First-principles data

Compound	Symmetry	System	Functional	Remark	Result
hydroxylated (-111) face of monoclinic-phase HfO2 bearing 2.3 terminal and 2.3 bridging OH groups per square nanometer	-	C atom (in C5H7O2; bonded to H and 2 C) of reacted acetylacetone (enol) (split into C5H7O2 (on Hf) and H (on O)), coverage 0.76 per nm²	HSE06 ΔSCF on r2SCAN+rVV10 geometries	its lab check passed, but had no case like this; other products may be lower	C 1s BE (vs. E_vac of the adsorbate-free surface, one-point calibration to experiment) 289.54 eV
electron-impact fragmentation of SiH(CF3) gas into a rearranged Si(CF3)⁺ cation and the atomic anion H⁻	-	-	B2GP-PLYP-D3(BJ)//ωB97X-D3(BJ)	not checked against measurements	thermodynamic energy threshold E_thr at 0 K 9.21 eV
Si	Fd-3m	interstitial silver at an extrinsic stacking fault (ESF) on the (111) plane, charge +1	HSE06 on r2SCAN geometries (VASP)	not checked against measurements	segregation energy at the most favorable site in or next to the fault (negative if bound) -0.248 eV
TaN	P-6m2	unsupported (0001) film with a thickness of 1.01 nm, made, 7 atomic layers, both faces Ta-terminated, 300 K, current along [11-20], by projection on atomic spheres	DFT (r2SCAN)	magnetic here, unlike the bulk, perhaps spuriously; functionals differ widely on its moments; another spin state competes	ballistic conductance projected onto layer 1 from the top (Ta), normalised to the total 43.2 %; ballistic conductance projected onto layer 2 from the top (N), normalised to the total 1.4 %; ballistic conductance projected onto layer 3 from the top (Ta), normalised to the total 5.1 %; ballistic conductance projected onto layer 4 from the top (N), normalised to the total 0.4 %; ballistic conductance projected onto layer 5 from the top (Ta), normalised to the total 5.1 %; ballistic conductance projected onto layer 6 from the top (N), normalised to the total 1.4 %
Nb2N	P-31m	Ru dissolved, rich limits set by the pure elements or spontaneous vacancies, ignoring other compounds	optB86b-vdW on r2SCAN geometries	not checked against measurements; a lower, disordered structure isn't counted; this route is in doubt	Q_int (equilibrium, Nb-rich, from the most stable site) 4.16 eV; Q_int (equilibrium, N-rich, from the most stable site) 5.74 eV
H on O's site in a stack of monoclinic HfO2(010) between W(110) electrodes with 5.6 more O per nm²	-	1.8 Å from the electrode's outer plane at interface 1, at a site bonded to 2 Hf + 2 W, 9.4×10¹³ per cm²	LAK	one site in one model; includes a wider rearrangement of the stack; not checked against measurements	formation energy with E_F at the electrode Fermi level, relative to H2 and O2 molecules 4.03 eV
amorphous SiO2 with 4.1 OH/nm²	-	benzoic acid adsorbed, 1.45 nm² cell	rev-vdW-DF2//r2SCAN+rVV10	not checked against measurements; one patch of a glass that a learned potential made; the slab has a lower form	molecular E_ads, negative for exothermic adsorption -1.35 eV
amorphous In-Ga-Zn-O (In:Ga:Zn = 2:2:1)	-	In atom (bonded to 6 O and 1 H; to 6 O without the defect; 2.17 Å from the defect) at interstitial H (charge -1; as H on metal; nearest metals In at 2.0 Å, Ga at 2.1 Å, In at 2.2 Å, Ga at 2.6 Å and Ga at 3.0 Å)	DFT (r2SCAN)	not checked against measurements; a learned potential made the glass; usually not the lowest form at this charge; without the cell's charged background, about 0.2 eV higher per unit of positive charge; with the core hole its sign may differ	In 1s binding energy shift in the initial-state approximation, relative to the In mean in the pristine film -0.25 eV; defect-induced initial-state shift in the In 1s binding energy of the same atom 0.00 eV
clean RuAl(110) slab	-	C atom (bonded to O and Mo; one of 3 alike) of intact adsorbed Mo(CO)6, coverage 1.00 per nm²	r2SCAN ΔSCF on r2SCAN+rVV10 geometries	its lab check passed, but had no case like this; at best metastable, as a reacted form is lower	Fermi-referenced C 1s XPS binding energy calibrated to a single measured peak 285.90 eV
Cl-atom loss on electron ionization of gaseous HfCl3(OAc) (products: HfCl2(OAc)⁺ + Cl + 2 e⁻)	-	-	r2SCAN-D4//ωB97X-D3(BJ)	not checked against measurements	thermodynamic energy threshold E_thr at 0 K 11.54 eV
F-atom loss on electron ionization of gaseous SnFCl3 (products: SnCl3⁺ + F + 2 e⁻)	-	-	B2GP-PLYP-D3(BJ)//ωB97X-D3(BJ)	not checked against measurements	thermodynamic energy threshold E_thr at 0 K 13.22 eV
8-formula-unit SrTiO3 perovskite supercell with 4 Ca substituted for Sr	-	one quasi-random cell, (001) film at +3% biaxial strain, space group Pm, pseudocubic axes a ≤ b, single domain at 0 K and fixed strain	DFT (PBEsol)	the same calculation in r2SCAN+rVV10 missed its lab check; the perovskite cell's tilts and polarity may come from its cation order; for one orientation of the dopants; the cell is polar, so this may be a frozen ferroelectric's response; omits the quantum motion that keeps real SrTiO3 non-polar	static relative permittivity ε_r (lowest principal value) 24.8; intermediate principal component of the diagonalized static dielectric tensor 47.1; static relative permittivity ε_r (maximum principal value) 52.0
the reaction Me-amd* + CH3OH* → HMe-amd* + CH3O* on Ru(10-11)	-	HMe-amd: N,N'-dimethylacetamidine, Me-amd: N,N'-dimethylacetamidinate	rev-vdW-DF2	-	r(O···H) of the scissile bond in the transition structure 1.16 Å; d_TS(N-H), forming bond 1.35 Å; magnitude of the TS imaginary frequency with the slab atoms held fixed 657 1/cm; net atomic Bader charges summed over the adsorbate in the transition state -0.71 e; ZPE correction to E_a,fwd -0.12 eV
GaN(10-10) surface with one OH on every surface Ga atom and one H on every surface N atom	-	etch step *Ga + *OH + HF(g) + HF(g) → *Ga-F + HF(g) + H2O(g) (HF turning OH into H2O, with a second HF as the proton's relay), 0.99 nm² cell	HSE06-D3(BJ)//r2SCAN+rVV10	not checked against measurements	net energy change from isolated reactants to isolated products -0.20 eV; ΔE (separated reactants → adsorbed products) -1.25 eV; energy change on desorption of both gaseous product molecules 1.04 eV
tetragonal-phase (P4mm) PbTiO3(001) with SrO-terminated SrRuO3(001) top and bottom contacts shorted together	-	17 cation planes thick, ending in TiO2, cubic perovskite SrRuO3 strained to fit the film, abrupt single-domain model, with Sn in place of all the outermost cations at its top interface, polarized toward the top interface	PBEsol on r2SCAN+rVV10 geometries	not checked against measurements; sensitive to spin; a band edge is near the Fermi level in r2SCAN+rVV10, so carriers may spill into the film; sensitive to spin in the reference capacitor; carriers spilled into the film in r2SCAN+rVV10, so barriers and fields reflect a pinned band edge, not the interface in the reference capacitor	ΔΦ_Bn (top interface, vs. stoichiometric interface) -0.03 eV
homogeneous gas-phase protolytic reaction between WO2Cl2 and N2H4 producing WO2(NH2NH)Cl and HCl	-	-	ωB97X-D3(BJ)	-	r(W–Cl) of the reacting bond in the first reactant 2.25 Å; Mayer bond order of the reacting W-Cl bond in the first reactant 1.09; Hirshfeld charge of W in the first reactant 0.78 e; length of the hydrogen–nitrogen bond that reacts in the second reactant 1.02 Å; MBO(H–N) for the reacting bond in the second reactant 0.99